Computed values

tetragonal Zn₂SnSiP₄ (space group I-4) by BLYP => average electron effective mass 0.09 m₀
tetragonal CSi₅ (space group I-4m2) by PET-OMAD-S (machine-learned potential) => average volume per atom 16.3 Å3/atom
calcite-type zinc carbonate, at 1.5 GPa by DFT (r2SCAN) => theoretical minimum direct energy gap 5.357 eV
tetragonal Ca₂ScAg₃ (space group P4/mmm) by DFT (r2SCAN) => average volume per atom 23.1 Å3/atom
V2Sn (space group I4/mmm) by MS-PBEl => average DOS within approximately ±0.2 eV of the Fermi level 0.658 states/eV per atom, average v_F 3.257 10⁵ m/s
anatase HfO2 (space group I41/amd), -2% uniaxial strain along [001] by PBE0 => theoretical energy band gap 6.73 eV; vs experiment: unstrained HfO2 (monoclinic, P21/c): band gap = 5.7 eV
hexagonal TiCoGe (space group P-62m), +3.6% biaxial strain in the (0001) plane by rVV10 (remark: doubtful: the average over energy may be far from the value at the Fermi level itself, and can even change the other way) => average DOS within approximately ±0.2 eV of the Fermi level 0.884 states/eV per atom
orthorhombic Pd₅Li (space group Cmmm) by SevenNet-l3i5 (machine-learned potential) => average volume per atom 15.1 Å3/atom